ordered YAl2.5In0.5 (I4/mmm)
functional: PET-MAD-S 1.6 (machine-learned potential)
bulk modulus: 68 GPa

In3AlO6 (R3), W substituting for In (site 1 of 3), 1 in 12
functional: PW91
remark: doubtful: the moment doesn't fit the electron count, so bands are partly filled on this k-mesh
net spin moment of the cell: 2.482 μB
largest spin moment on one atom: 1.684 μB